DFT results

orthorhombic AgAuCu₄Ga₂Te₈ (space group Imm2); HISS; mean density of states in a window of roughly ±0.4 eV centred on E_F: 0.347 states/eV per atom; mixing energy relative to AuCu₂GaTe₄ and AgCu₂GaTe₄ in the Amm2 structure: -0.754 meV per atom
MgCo2P2 (space group I4/mmm), In substituting for Mg, 1 in 5; HSEsol; mean density of states in a window of roughly ±0.4 eV centred on E_F: 0.409 states/eV per atom
hexagonal HfZr₅N₆ (space group P6̄m2), neutral N vacancy (VN) (site 1 of 3), 48-atom host supercell; hybrid DFT (HSE06); mean density of states in a window of roughly ±0.4 eV centred on E_F: 0.226 states/eV per atom
orthorhombic CePdIn₄ (space group Cmcm); DFT (r2SCAN); mean density of states in a window of roughly ±0.4 eV centred on E_F: 0.548 states/eV per atom; largest local spin magnetic moment μ_spin: 1.055 Bohr magnetons